Compound & Case & Functional & Remark & Result \\
\hline
Al-terminated Al₃Ti(110) with one Al atom in the surface plane replaced by Cl & Cl displaced from the lattice site after relaxation & rev-vdW-DF2 & - & z(Cl) − z(top atoms of clean surface) 1.13 Å; off-site displacement of Cl 1.94 Å; Cl–Al nearest-neighbour distance 2.22 Å; Cl–Ti nearest-neighbour distance 2.63 Å; Bader effective charge of Cl -0.82 e; greatest distance moved by a host atom 0.21 Å \\
substitutional Cl at a site 4.6 Å below the Mo(100) surface & - & rev-vdW-DF2 & - & z(Cl) − z(top atoms of clean surface) -4.14 Å; off-site displacement of Cl 0.45 Å; Cl–Mo nearest-neighbour distance 2.45 Å; Bader effective charge of Cl -0.74 e; greatest distance moved by a host atom 0.16 Å \\
one chlorine atom incorporated on the iridium sublattice of IrAl at 2.3 Å below the Al/Ir-terminated (110) face & Cl displaced from the lattice site after relaxation & rev-vdW-DF2 & metastable, as the impurity lies over 1 eV lower away from the site & z(Cl) − z(top atoms of clean surface) -1.35 Å; off-site displacement of Cl 1.00 Å; Cl–Al nearest-neighbour distance 2.45 Å; Cl–Ir nearest-neighbour distance 2.48 Å; Bader effective charge of Cl -0.89 e; greatest distance moved by a host atom 0.44 Å \\
Cl incorporated at one Si lattice site in the uppermost plane of the Si-terminated (111) facet of C54 TiSi₂ & a < b < c setting, Cl relaxes off-site & rev-vdW-DF2 & the clean surface is partly reconstructed & z(Cl) − z(top atoms of clean surface) 0.46 Å; off-site displacement of Cl 1.05 Å; Cl–Ti nearest-neighbour distance 2.57 Å; Cl–Si nearest-neighbour distance 3.00 Å; Bader effective charge of Cl -0.69 e; greatest distance moved by a host atom 0.22 Å \\
Cl substituting for one Si atom at a depth of 4.2 Å in Si-terminated TaSi₂(101̄2) & - & rev-vdW-DF2 & - & z(Cl) − z(top atoms of clean surface) -4.16 Å; off-site displacement of Cl 0.08 Å; Cl–Ta nearest-neighbour distance 2.50 Å; Cl–Si nearest-neighbour distance 2.73 Å; Bader effective charge of Cl -0.76 e; greatest distance moved by a host atom 0.23 Å \\
one Cl atom filling a single Al vacancy 4.1 Å beneath the Al/Co-terminated (110) facet of CoAl & - & rev-vdW-DF2 & - & z(Cl) − z(top atoms of clean surface) -3.79 Å; off-site displacement of Cl 0.44 Å; Cl–Co nearest-neighbour distance 2.18 Å; Cl–Al nearest-neighbour distance 2.59 Å; Bader effective charge of Cl -0.64 e; greatest distance moved by a host atom 0.19 Å \\
Cl in place of one Ru atom 2.1 Å below the Ru(0001) surface & - & rev-vdW-DF2 & - & z(Cl) − z(top atoms of clean surface) -1.39 Å; off-site displacement of Cl 0.67 Å; Cl–Ru nearest-neighbour distance 2.26 Å; Bader effective charge of Cl -0.39 e; greatest distance moved by a host atom 0.18 Å \\
Cl substituting for one Si atom at a depth of 4.5 Å in Si-terminated CoSi₂(111) & - & rev-vdW-DF2 & - & z(Cl) − z(top atoms of clean surface) -4.58 Å; off-site displacement of Cl 0.04 Å; Cl–Co nearest-neighbour distance 2.28 Å; Cl–Si nearest-neighbour distance 2.75 Å; Bader effective charge of Cl -0.50 e; greatest distance moved by a host atom 0.21 Å \\